{"compound": "elemental silicon-I", "system": "substitutional arsenic (AsSi)", "method": "HSE06 + a hydrogenic model with r2SCAN's band mass", "remark": "this method missed its lab check", "(+1/0) defect level above the top of the valence band [eV]": 1.11, "(+1/0) defect level below the bottom of the conduction band [eV]": 0.03, "expt.": "Si (Fd-3m): defect level below the conduction band 0.054 eV (for As, shallow donor), defect level below the conduction band 0.05 eV (for As, 298 K, donor)"}
{"compound": "wurtzite AlN", "space_group": "P63mc", "system": "Pt on Al's site, in its lowest form at each charge", "method": "DD-r2SCAN", "remark": "not checked against measurements", "(+1/0) defect level above the top of the valence band [eV]": 2.00, "pressure dependence of the (+1/0) level above EV, d(ET − EV)/dP [meV/GPa]": 14, "linear pressure coefficient of E_CBM − ε(+1/0) [meV/GPa]": 30}
{"compound": "ZnTe (zinc telluride)", "space_group": "F4̄3m", "system": "lithium dopant on a zinc site (LiZn)", "method": "DD-RSH-CAM + a hydrogenic model with r2SCAN's band mass", "remark": "spin-orbit coupling matters here, and is left out; this method missed its lab check", "(0/−1) defect level above the top of the valence band [eV]": 0.07, "(0/−1) defect level below the bottom of the conduction band [eV]": 2.73, "expt.": "ZnTe (F-43m): defect level above the valence band 60.5 meV (for Li, acceptor)"}
{"compound": "ferroelectric orthorhombic hafnium dioxide", "system": "argon interstitial (Arᵢ)", "method": "DD-RSH-CAM", "remark": "the carriers may be the host's own; a lower state may be missing; a charge may not be stable; the guest may have taken a host atom's site; this method missed its lab check", "(+4/+2) defect level above the top of the valence band [eV]": 1.29, "(+4/+2) defect level below the bottom of the conduction band [eV]": 5.81}
{"compound": "V_S–V_S vacancy pair (adjacent sites, same plane) in free-standing puckered ML GeS", "method": "r2SCAN+rVV10+SOC", "remark": "the same atoms are lower as another defect; such values missed their lab check", "(+1/0) defect level above the top of the valence band [eV]": 0.51, "(+1/0) defect level below the bottom of the conduction band [eV]": 1.45, "Fermi-level position of the +1/0 charge-state transition, with the vacuum level as zero [eV]": -4.83, "(0/−1) defect level above the top of the valence band [eV]": 1.55, "(0/−1) defect level below the bottom of the conduction band [eV]": 0.41, "Fermi-level position of the 0/-1 charge-state transition, with the vacuum level as zero [eV]": -3.79}
{"compound": "cubic Sc2O3", "space_group": "Ia-3", "system": "B on O's site", "method": "r2SCAN with HSE06 band edges", "remark": "the host's gap may be too narrow", "(0/−1) defect level above the top of the valence band [eV]": 4.16, "(0/−1) defect level below the bottom of the conduction band [eV]": 1.53, "(−1/−3) defect level above the top of the valence band [eV]": 5.11, "(−1/−3) defect level below the bottom of the conduction band [eV]": 0.58}
{"compound": "Mo adsorbed on free-standing single-layer 2H-MoSe₂", "method": "r2SCAN+rVV10", "remark": "the same atoms are lower as another defect; such values missed their lab check", "(+1/0) defect level above the top of the valence band [eV]": 0.81, "(+1/0) defect level below the bottom of the conduction band [eV]": 0.76, "Fermi-level position of the +1/0 charge-state transition, with the vacuum level as zero [eV]": -4.77, "(0/−1) defect level above the top of the valence band [eV]": 1.38, "(0/−1) defect level below the bottom of the conduction band [eV]": 0.19, "Fermi-level position of the 0/-1 charge-state transition, with the vacuum level as zero [eV]": -4.20}
{"compound": "BN", "space_group": "F-43m", "system": "interstitial H next to interstitial H, in its lowest form at each charge", "method": "r2SCAN", "remark": "the pair may not be bound; not checked against measurements", "(+2/0) defect level above the top of the valence band [eV]": 1.36, "pressure dependence of the (+2/0) level above EV, d(ET − EV)/dP [meV/GPa]": -2, "linear pressure coefficient of E_CBM − ε(+2/0) [meV/GPa]": 6}
{"compound": "hafnon (hafnium orthosilicate)", "system": "phosphorus dopant on a silicon site (PSi)", "method": "r2SCAN with HSE06 band edges", "remark": "the host's gap may be too narrow; this method missed its lab check", "(+1/−1) defect level above the top of the valence band [eV]": 5.64, "(+1/−1) defect level below the bottom of the conduction band [eV]": 1.61}
{"compound": "monoclinic gallia", "system": "barium dopant on a gallium site (BaGa), on the 4i site with 4 O neighbours at a mean 1.85 Å", "method": "DD-RSH-CAM", "remark": "the host's gap may be too wide; this method missed its lab check", "(+2/−1) defect level above the top of the valence band [eV]": 2.74, "(+2/−1) defect level below the bottom of the conduction band [eV]": 3.00}
{"compound": "tetragonal germanium oxide", "system": "boron dopant on an oxygen site (BO)", "method": "HSE06", "remark": "the host's gap may be too narrow", "(+1/−1) defect level above the top of the valence band [eV]": 3.37, "(+1/−1) defect level below the bottom of the conduction band [eV]": 0.44}
{"compound": "diamond-cubic Ge", "space_group": "Fd-3m", "system": "Ag on Ge's site, net spin 0 μB at charge +1 and 1 μB at charge 0", "method": "HISS", "remark": "the spin is unsure; this method missed its lab check", "(+1/0) defect level above the top of the valence band [eV]": 0.07, "(+1/0) defect level below the bottom of the conduction band [eV]": 0.99, "expt.": "Ge (Fd-3m): defect level above the valence band 0.035 eV (for Ag, donor, substitutional, DLTS), defect level above the valence band 0.035 eV (for Ag, donor, +/0, substitutional, DLTS)"}
{"compound": "bixbyite indium sesquioxide", "system": "carbon–hydrogen defect pair (C_O–Hᵢ), in its lowest form at each charge", "method": "DD-r2SCAN", "remark": "not checked against measurements", "(+1/−1) defect level above the top of the valence band [eV]": 2.89, "pressure dependence of the (+1/-1) level above EV, d(ET − EV)/dP [meV/GPa]": -2, "linear pressure coefficient of E_CBM − ε(+1/-1) [meV/GPa]": 37}
{"compound": "hexagonal La2O3", "space_group": "P-3m1", "system": "interstitial Mo", "method": "r2SCAN with HSE06 band edges", "remark": "a lower state may be missing; less sure for a partly filled d or f shell; r2SCAN misplaces the host's 4f levels; a charge may not be stable; the host's gap may be too narrow", "(+3/+2) defect level above the top of the valence band [eV]": 2.96, "(+3/+2) defect level below the bottom of the conduction band [eV]": 2.32, "(+2/+1) defect level above the top of the valence band [eV]": 3.02, "(+2/+1) defect level below the bottom of the conduction band [eV]": 2.26}
{"compound": "N_O in amorphous In-Zn oxide (In:Zn = 1:2)", "system": "at an O site originally bonded to Zn at 2.02 Å, Zn at 2.04 Å, In at 2.09 Å, In at 2.16 Å", "method": "r2SCAN", "remark": "a learned potential made the glass; not checked against measurements, and a related check on crystals missed; one site in one model; in a larger cell the conduction band may take its electrons", "(+1/−1) defect level above the top of the valence band [eV]": 0.68}
{"compound": "Cl adsorbed on free-standing single-layer 2H-MoTe₂", "method": "dielectric-dependent range-separated hybrid r2SCAN", "remark": "such values missed their lab check", "(+1/0) defect level above the top of the valence band [eV]": 0.50, "(+1/0) defect level below the bottom of the conduction band [eV]": 1.40, "Fermi-level position of the +1/0 charge-state transition, with the vacuum level as zero [eV]": -4.90, "(0/−1) defect level above the top of the valence band [eV]": 0.78, "(0/−1) defect level below the bottom of the conduction band [eV]": 1.12, "Fermi-level position of the 0/-1 charge-state transition, with the vacuum level as zero [eV]": -4.62}
{"compound": "Li adsorbed on free-standing single-layer 2H-WS₂", "method": "dielectric-dependent range-separated hybrid r2SCAN", "remark": "a shallow level, mostly set by the cell's size; depends on the cell's size; such values missed their lab check", "(+1/0) defect level above the top of the valence band [eV]": 2.14, "(+1/0) defect level below the bottom of the conduction band [eV]": 0.78, "Fermi-level position of the +1/0 charge-state transition, with the vacuum level as zero [eV]": -4.29}
{"compound": "In3AlAs4", "space_group": "P-43m", "system": "B on As's site, an ordered alloy", "method": "G₀W₀@r2SCAN + r2SCAN+rVV10 relaxation energies", "remark": "spin-orbit coupling matters here, and is left out; not converged with the cell's size; not checked against measurements", "(−1/−2) defect level above the top of the valence band [eV]": 0.48}
{"compound": "C (carbon)", "space_group": "Fd3̄m", "system": "substitutional yttrium (YC)", "method": "HSE06", "remark": "a charge may not be stable; not converged with the cell's size; the host's gap may be too narrow; not checked against measurements", "(+2/+1) defect level above the top of the valence band [eV]": 0.10, "(+2/+1) defect level below the bottom of the conduction band [eV]": 5.20}
{"compound": "ZrSiO4", "space_group": "I41/amd", "system": "P on Si's site", "method": "DD-RSH-CAM", "remark": "this method missed its lab check", "(+1/−1) defect level above the top of the valence band [eV]": 6.75, "(+1/−1) defect level below the bottom of the conduction band [eV]": 1.23, "(−1/−2) defect level above the top of the valence band [eV]": 7.24, "(−1/−2) defect level below the bottom of the conduction band [eV]": 0.73}
{"compound": "rhombohedral molybdenum(IV) sulfide", "system": "gallium dopant on a molybdenum site (GaMo)", "method": "G₀W₀@r2SCAN + r2SCAN+rVV10 relaxation energies", "remark": "a charge may not be stable; an unsure finite-size correction; not converged with the cell's size; not checked against measurements", "(−2/−3) defect level above the top of the valence band [eV]": 1.36}
{"compound": "ordered Hf₀.₅Zr₀.₅O₂", "space_group": "P2₁", "system": "boron dopant on a hafnium site (BHf), an ordered alloy", "method": "DD-RSH-CAM", "remark": "a charge may not be stable; this method missed its lab check", "(+2/+1) defect level above the top of the valence band [eV]": 1.62, "(+2/+1) defect level below the bottom of the conduction band [eV]": 5.12}
{"compound": "oxygen interstitial (O_i) in a-In-Ga-Zn-O with In:Ga:Zn = 3:2:1", "system": "at a site where it rests at charge 0 as a peroxide ion, with O bonded to Ga at 1.91 Å, In at 2.16 Å, and O bonded to Zn at 1.98 Å, Ga at 2.01 Å", "method": "r2SCAN", "remark": "a learned potential made the glass; not checked against measurements, and a related check on crystals missed; one site in one model", "(0/−2) defect level above the top of the valence band [eV]": 0.61}
{"compound": "beta-trisilicon tetranitride", "system": "oxygen dopant on a nitrogen site (ON), on the N site with 3 Si neighbours at a mean 1.74 Å, net spin 1 μB at charge -2 and 0 μB at charge -3, in a metastable form at charge -3", "method": "HSE06", "remark": "it has rearranged away from the named sites; one charge is never the lowest (negative U)", "(−2/−3) defect level above the top of the valence band [eV]": 4.97, "(−2/−3) defect level below the bottom of the conduction band [eV]": 0.80}